DFT results

SnPbCdS3 (space group Pmn21, No. 31) | DFT-PBEsol | transverse elastic wave velocity in the polycrystal 1.773 km s⁻¹ | θD from the mean sound velocity 207.3 K | direction-averaged hole mass mh (harmonic mean) 0.348 m_e
Rh10RuFe (space group C2/m, No. 12) | PET-OMat-S (machine-learned potential) (remark: not the ground state) | transverse elastic wave velocity in the polycrystal 3.480 km s⁻¹ | θD from the mean sound velocity 478.0 K